First-principles data

monoclinic Cs4RuO4(0 1 0) slab (C2/m), d_slab = 9.9 Å | r2SCAN+rVV10 (remark: doubtful: it includes the strain energy of another functional's geometry) | surface energy 0.56 J/m2
Pd3CuZn (Cmcm), (001) surface, 8.1 Å film | TM (remark: doubtful: it includes the strain energy of another functional's geometry) | surface energy 1.96 J/m2
CuFe2S3 (Pnma), (010) surface, 14.4 Å film | r²SCAN | surface energy 0.72 J/m2
tetragonal Mg2LaInSi(1 0 0) slab (I4mm), d_slab = 8.8 Å | mBEEF (remark: doubtful: it includes the strain energy of another functional's geometry) | surface energy 1.01 J/m2
SrYGa4 (I-4m2), (100) surface, 4.2 Å film | r²SCAN | surface energy 1.04 J/m2
TiCrMnAl (F-43m), (110) surface, 6.3 Å film | r²SCAN (remark: doubtful) | surface energy 1.99 J/m2
monoclinic TiCo2NiSi2(0 1 0) slab (P2_1/m), d_slab = 7.3 Å | r²SCAN | surface energy 2.53 J/m2
tetragonal RhPt4Al5(1 0 1) slab (P4/m), d_slab = 8.5 Å | PBEsol | surface energy 1.74 J/m2
tetragonal WRu2Si(1 1 0) slab (P4/mmm), d_slab = 6.0 Å | r²SCAN | surface energy 2.70 J/m2
tetragonal Ti5RuFe4(1 1 0) slab (P4/mmm), d_slab = 6.3 Å | MACE-MPA-0 (machine-learned potential) | surface energy 2.35 J/m2
rhombohedral Ba2IrNiZn6(11-20) slab (R-3m), d_slab = 13.2 Å | HISS (remark: doubtful: it includes the strain energy of another functional's geometry) | surface energy 0.98 J/m2
tetragonal Rh8Pt(1 1 0) slab (I4/mmm), d_slab = 11.4 Å | LDA (remark: doubtful: it includes the strain energy of another functional's geometry) | surface energy 3.08 J/m2
tetragonal IrCoGe2(1 1 0) slab (P4/mmm), d_slab = 4.1 Å | PET-OMat-S (machine-learned potential) | surface energy 0.86 J/m2
NaO (Cmce), (110) surface, 10.7 Å film | HSE06 | surface energy 0.56 J/m2
hexagonal RhAl2(10-10) slab (P-62m), d_slab = 18.4 Å | PET-OMat-S (machine-learned potential) | surface energy 1.53 J/m2
tetragonal BaPd2SnSb(1 0 0) slab (P4/nmm), d_slab = 4.7 Å | r2SCAN+SOC (remark: doubtful: it includes the strain energy of another functional's geometry) | surface energy 0.70 J/m2
hexagonal Co3NiCu2(11-20) slab (P-6m2), d_slab = 7.4 Å | EAM (force field) | surface energy 2.02 J/m2
Fe3As (Pm-3m), (111) surface, 6.2 Å film | HSEsol (remark: doubtful: it includes the strain energy of another functional's geometry) | surface energy 1.55 J/m2
tetragonal disilicon carbide(1 1 0) slab (I4_1/amd), d_slab = 5.7 Å | HSE03 (remark: doubtful: it includes the strain energy of another functional's geometry) | surface energy 2.30 J/m2
RbIF (I4/mmm), (101) surface, 8.1 Å film | HISS+SOC (remark: doubtful: it includes the strain energy of another functional's geometry) | surface energy 0.13 J/m2
HgZn2O3 (Fdd2), (010) surface, 15.3 Å film | BEEF-vdW (remark: doubtful: it includes the strain energy of another functional's geometry) | surface energy 0.66 J/m2
orthorhombic In2AlSb3(0 1 0) slab (Imm2), d_slab = 13.5 Å | HSE06 | surface energy 0.44 J/m2
CoPd4Ni3 (P3m1), (11-20) surface, 3.9 Å film | PET-OMat-S (machine-learned potential) | surface energy 1.73 J/m2
TiGeO4 (C2/m), (100) surface, 9.3 Å film | MACE-MPA-0 (machine-learned potential) | surface energy 1.02 J/m2
KLiZnO2 (C2/m), (100) surface, 9.3 Å film | HISS (remark: doubtful: it includes the strain energy of another functional's geometry) | surface energy 0.62 J/m2
monoclinic Sr2Sc2O5(0 1 0) slab (C2/m), d_slab = 6.2 Å | SevenNet-0 (machine-learned potential) | surface energy 0.87 J/m2
Heusler ScPd2Al (Fm-3m), (110) surface, 6.7 Å film | PET-MAD-S 1.6 (machine-learned potential) | surface energy 1.38 J/m2
LaPdGe2 (Cmcm), (001) surface, 6.6 Å film | r2SCAN+D3(BJ) | surface energy 1.29 J/m2
tetragonal Nb5Se4(1 1 0) slab (I4/m), d_slab = 20.9 Å | BLYP (remark: doubtful: it includes the strain energy of another functional's geometry) | surface energy 0.18 J/m2
Nb5In2 (C2/m), (100) surface, 9.9 Å film | HSE06 (remark: doubtful: it includes the strain energy of another functional's geometry) | surface energy 2.08 J/m2
tetragonal Ni2CuIn(1 0 0) slab (I4/mmm), d_slab = 3.8 Å | SevenNet-0 (machine-learned potential) | surface energy 1.26 J/m2
orthorhombic FeCoNi4(1 1 0) slab (Pmm2), d_slab = 6.0 Å | r²SCAN | surface energy 2.20 J/m2